When the (10-1) surface of LiErO2 (P21/c) is calculated with DFT (r2SCAN), the surface energy is 0.89 J/m2.
We ran DFT (r2SCAN) on the Ge4 Li1 Os1 (001) surface (I4/mcm, no. 140) and found that its surface energy is 0.71 J/m2.
We ran DFT (r2SCAN) on the As2 Ni4 Sm1 (221) surface (P4$_2$/mnm, no. 136) (nonmagnetic calculation) and found that its surface energy is 1.37 J/m2.
We ran DFT (r2SCAN) on the (011) surface of Rb4HfO4 (P21/c) and found that its surface energy is 0.39 J/m2.
When the (015) surface of Sc3Cu4Ge4 (Immm) is calculated with DFT (r2SCAN), the surface energy is 1.48 J/m2.
We ran r2SCAN+rVV10 on the (100) surface of Bi2Ge2S5 (Pnma) and found that its surface energy is 0.30 J/m2.
We ran DFT (r2SCAN) on the (01-12) surface of Zr6CI12 (R-3) and found that its surface energy is 0.06 J/m2.
We ran DFT (r2SCAN) on the Cl4 Li2 Mg1 (211) surface (Imma, no. 74) and found that its surface energy is 0.27 J/m2.
When the Cd1 Mg1 Te4 Zn2 (103) surface (I$\bar{4}$2m, no. 121) is calculated with DFT (r2SCAN), the surface energy is 0.43 J/m2.
When the Au2 Ba3 Sn3 (010) surface (Cmcm, no. 63) is calculated with DFT (PBEsol), the surface energy is 0.42 J/m2.
We ran r2SCAN+rVV10 on the (110) surface of Cs2HgAsI6 (Fm-3m) and found that its surface energy is 0.19 J/m2.
We ran DFT (r2SCAN) on the Ag8 Al4 Na1 (100) surface (I4/mmm, no. 139) and found that its surface energy is 0.99 J/m2.
We ran DFT (r2SCAN) on the Li4 Mn5 Ni3 O16 (100) surface (P2/m, no. 10) and found that its surface energy is 1.47 J/m2.
We ran DFT (r2SCAN) on the Cs1 F6 La1 Pb1 (20$\bar{2}$1) surface (P3, no. 143) and found that its surface energy is 0.43 J/m2.
When the Hg3 Li4 Mg1 (017) surface (Immm, no. 71) is calculated with DFT (r2SCAN), the surface energy is 0.69 J/m2.
When the (11-21) surface of Cs2Ga6Ge3Te14 (P-3m1) is calculated with r2SCAN+rVV10, the surface energy is 0.40 J/m2.